Au4CuSi (Cmmm) (with the lattice vectors of Au4CuGa) was studied in LDA, where its theoretical band-gap energy equals 0.00 eV.
Na2LiAlI4 (I4/mmm) was studied in HISS+SOC, where its elastic tensor component C13 equals 8.78 GPa, its elastic tensor component C33 equals 38.28 GPa, its elastic tensor component C44 equals 7.08 GPa, its polycrystalline Poisson's ratio ν (Hill average) equals 0.276, its longitudinal wave speed cL in a polycrystal equals 2.836 km s⁻¹ and its transverse wave speed cT in a polycrystalline solid equals 1.578 km s⁻¹.
Within r²SCAN, Mg2YNbO6 (R3) is found to have a static relative permittivity of 17.2.
Within PET-OMat-S (machine-learned potential), RhNiCuSi (F-43m) is found to have an E_f of -0.40 eV atom⁻¹.